First-principles data

Compound	Symmetry	Case	experiment	Functional	Remark	Result
AlBN2	P-4m2	+1.5% biaxial strain in the (110) plane, other dimensions held	-	r2SCAN	-	mean distance to the nearest neighbour 1.713 Å; shortest distance from Al to its first shell of neighbours 1.854 Å; longest distance from Al to its first shell of neighbours 1.854 Å
LiCaScF₆	P3	-	-	PBEsol	-	calculated band gap 6.51 eV
C₃Si₇	R3m	-	-	PBEsol	-	volume 13.1 Å³/atom
PdPt3Zn4	P4/mmm	on the lattice of PdAu3Zn4	-	HSE06	-	lowest optical phonon at the zone centre (negative if imaginary) 50.39 cm⁻¹
SrMg₂InGe	I4mm	-	-	HSE06	-	calculated band gap 0.00 eV
Mn₂AlGe	I4mm	+1% uniaxial strain along [110]	-	PBEsol	without LO-TO splitting	top optical phonon 431 cm-1
Ta3ZrN4	P-6m2	on the lattice of Ta3NbN4	-	r²SCAN-L	-	calculated band gap 0.00 eV
GaVO₄ (gallium vanadate)	I4₁/amd	on the lattice of ScVO4	-	AK13	-	mean electronic relative permittivity 4.841; long-wavelength refractive index (mean over directions) 2.200; birefringence (extraordinary less ordinary index) 0.049
Sc₄Nb₄Sn₃Ge	I4mm	-	-	r2SCAN	doubtful: the cell and its end members may not have kept one structure	energy of mixing from ScNbGe and ScNbSn in the P4/nmm structure 14.96 meV/atom
TiTaWAl	F4̄3m	-	-	HSE06	-	lowest optical phonon at the zone centre (negative if imaginary) 156.7 cm⁻¹
CdHgZn₂S₄	Cm	at 6 GPa	-	SevenNet-0 (machine-learned potential)	without LO-TO splitting	top optical phonon 316 cm-1
LaPdTe	P6̄m2	-	-	HSE06	-	energy of formation -1.42 eV/atom
MgAg₂SnSe₄	I4̄2m	-	-	CAM-B3LYP	-	calculated band gap 3.58 eV
PtZnC₄N₄	P4₂/mcm	-	-	PBEsol	-	volume 19.3 Å³/atom
Sc6AlGaSi4	C2/m	-0.8% biaxial strain in the (001) plane	-	r2SCAN	-	lowest optical phonon at the zone centre (negative if imaginary) 100.7 cm⁻¹
NaAg₃ZrSe₄	P4̄3m	-	-	GW (G₀W₀@HSE06)	-	calculated band gap 2.45 eV
Li₅AuO₄	C2/m	-	-	PBEsol	without LO-TO splitting	top optical phonon 633 cm-1
chalcopyrite zinc tin antimonide	-	+3.6% biaxial strain in the (001) plane, other dimensions held	-	PET-OMAD-S (machine-learned potential)	-	lowest optical phonon at the zone centre (negative if imaginary) 47.45 cm⁻¹
BN (boron nitride)	Fmm2	at 0.5 GPa	BN (phase not stated) at ambient pressure: band gap = 6.4 eV (300 K, indirect)	LDA	-	calculated band gap 3.18 eV
ordered PbSe₀.₅S₀.₅	P4/mmm	-	-	LDA	-	volume 26.2 Å³/atom
PdAuCoSn₂	P3m1	-	-	PBEsol	-	volume 17.8 Å³/atom
Al₃P₂As	Imm2	-	-	r2SCAN	without LO-TO splitting	top optical phonon 438 cm-1
Ir₅Ni	P4/mmm	+2% biaxial strain in the (110) plane	-	HSE12	-	calculated band gap 0.00 eV
SiO₂ (silicon dioxide)	P2₁	-	SiO2 (quartz): refractive index = 1.544 (at 589 nm, single tabulated index); SiO2 (α-quartz, P3121): exciton binding energy = 0.6 eV (single crystal, approximate, absorption edge minus first exciton peak)	HSE06+BSE	-	binding energy of the lowest direct exciton 1.458 eV; refractive index at 589 nm with excitons 1.520